First-principles data

- pseudomorphic Hf on clean MgO(100): rev-vdW-DF2 (remark: the same calculation in r2SCAN+rVV10 missed its lab check on wetting) ΔE per atom for adding monolayer 1 from unstrained bulk metal (< 0 for wetting) 1.50 eV, layer-resolved formation energy per atom, ML 2, relative to unstrained bulk metal -0.29 eV, layer-resolved formation energy per atom, ML 3, relative to unstrained bulk metal 0.12 eV, Δγ for the first monolayer, bulk-metal reference 2.72 J/m2, average energy per atom to desorb the whole first monolayer as free atoms 4.98 eV
- low-density a-InGaZnO₄ (ρ = 4.75 g/cm³), O atom (neighbours Zn at 1.97 Å (which has 4 O), In at 2.06 Å (4 O), In at 2.10 Å (5 O); 2.63 Å from the defect) at an O vacancy (charge +1; the missing O was bonded to 3 In; nearest metals In at 2.1 Å, In at 2.3 Å, In at 2.5 Å, Ga at 3.2 Å and Zn at 3.6 Å): DFT-r2SCAN (remark: a learned potential made the glass; it may ionize in a larger cell; this form is never the stable one in HSE06) l = 0 component of the spin population in the atom's PAW augmentation sphere 0.011 electrons, p-projected spin density integrated over the atomic PAW sphere 0.031 electrons
- magnesium aluminium oxide spinel in Fd3̄m, cubic, sodium atom occupying a magnesium lattice site (Na_Mg), dopant-favourable growth limit, (Δμ_Na, Δμ_Mg) = (-2.44, -5.14) eV with respect to the elements: r2SCAN with HSE06 band edges + a polaron self-interaction correction (remark: not checked against measurements) formation energy at the VBM for charge state 0 2.20 eV
- ion-pair process e⁻ + SeH(CF₃) → [SeH]⁻ + [CF₃]⁺ + e⁻ (gas phase): CCSD(T)//ωB97X-D3(BJ) (remark: not checked against measurements) E_th (thermochemical, 0 K) 9.62 eV
- YAG (Y3Al5O12) in Ia-3d, interstitial C: r2SCAN with HSE06 band edges (remark: a lower state may be missing; an unsure finite-size correction) zero-phonon transition energy for electron capture by the q = +4 defect 3.38 eV, reorganisation energy λ for electron capture by a centre of charge +4 1.83 eV, average phonon energy for electron capture in charge state +4 75 meV, lower bound on the electron–phonon coupling strength (Huang–Rhys S) for electron capture at defect charge +4 24.4, classical electron capture barrier ΔE_b (initial charge +4) 0.33 eV, spectral width of the emission at T = 300 K (e⁻ capture, initial q = +4) 0.92 eV
- hydroxylated monoclinic HfO2(-111), with 2.3 terminal OH and 2.3 bridging OH per nm², band of the O-H stretch of hydrogen-bonded OH bonded to two Hf and Mo (one mode per cell) at the reacting site after the step Mo(CO)6 → Mo(CO)5* + CO, 1.3 nm² cell: r2SCAN+rVV10 (remark: such values missed their lab check in r2SCAN+rVV10; the product may have lower forms) harmonic vibrational frequency 2683 1/cm, ν̃_harm with H replaced by ²H 1963 1/cm
- bare α-quartz SiO2(0001), closed by siloxane bridges, etch step (*O)4Si + HF(g) + HF(g) → (*O)3SiF + *OH + HF(g) (HF breaking the Si-O back bond, with a second HF as the proton's relay), simulation box with 1.44 nm² in-plane area: transition-state theory on HSE06-D3(BJ)//r2SCAN+rVV10 with a ωB97M-V cluster correction (remark: r2SCAN+rVV10 missed its lab check on barriers; a higher saddle may lie on the way; a lower path may exist) log base 10 of the per-second reaction rate constant of the adsorbed species at 25 °C -39.8, log base 10 of the per-second reaction rate constant of the adsorbed species at 250 °C -18.3, log base 10 of the per-second reaction rate constant of the adsorbed species at 600 °C -7.0
- a-InGaZnO (In:Ga:Zn = 2:2:1), O atom (bonded to 2 In and 1 Zn at 1.93 to 2.09 Å), defect-free, melt-quenched sample 3: DFT-r2SCAN (remark: such values missed their lab check; a learned potential made the glass) ¹⁷O quadrupole coupling constant (C_Q) 5.67 MHz, quadrupolar asymmetry 0.10
- clean Ru(0001) surface, triethylaluminium adsorbed, A = 1.01 nm², P = 10 Pa: transition-state theory on rev-vdW-DF2//r2SCAN+rVV10 (remark: this method missed its lab check on desorption) log10 θ_mol,eq (fractional, non-reactive) at 250 °C 0.0
- reaction of HF with TiF₃–OTi(OH)₃ (model compound for TiO₂) that cleaves the Ti–O linkage in aqueous solution, with 3 extra explicit water molecules and 1 M etchant, route where the new group first attaches to the metal: PBE0-D3(BJ)/SMD//B3LYP-D4 (remark: this method missed its lab check; the change with temperature is unreliable; rough, as its top isn't a saddle; the metal has fewer neighbors than in many solids, so may react far more easily than its film; the metal may hold too few waters; ωB97M-V's barriers on metals are below measured ones; forms with a further bridge, which can be much lower, were left out) log10(k_Eyring/s⁻¹) per bond at 80 °C with 1 mol/L etchant 5.8
- rock-salt TaC(001) / bcc W(110) junction, stacking from bottom to top, 5:7 coincidence cell, strain ≤ 0.3%, close-packed rows rotated by 9° from one crystal to the next: DFT-r2SCAN (remark: an idealized interface) net Bader charge per unit area of the lower TaC -2.1 e/nm², areal Bader charge density of the top W 2.1 e/nm²
- layered hexagonal GaN co-doped with 8.33 cat% Ca and 8.33 cat% Ge, held flat, σ = 0, single SQS configuration, Ga₄₀Ca₄Ge₄N₄₈: HSE06 on r2SCAN+rVV10 geometries (remark: not checked against measurements) E − E_wz 430.2 meV per formula unit